First-principles data

| crystal | space group | system | method | remark | net spin moment of the cell [μB] | largest spin moment on one atom [μB] |
|---|---|---|---|---|---|---|
| HfVS$_{2}$Se$_{2}$ | - | neutral sulfur vacancy (next to 1 Hf and 2 V) in a sheet, calculated in a cell of 36 atoms | HSE12 | - | 8 | 1.550 |
| Sr$_{2}$YTaO$_{6}$ | P2$_{1}$/c, monoclinic | hafnium dopant on a tantalum site, substitution level 1/4 | r2SCAN+D3(BJ)-ATM | - | 1 | 0.133 |
| Ba2CrNbO6 | Fm-3m | Zn substituting for Cr, 1 in 4 | r²SCAN | not the ground state | 8 | 2.334 |
| CuCo$_{2}$As$_{2}$O$_{8}$ | P-1, triclinic | germanium dopant on an arsenic site, substitution level 1/8 | r2SCAN+rVV10 | - | 29 | 2.757 |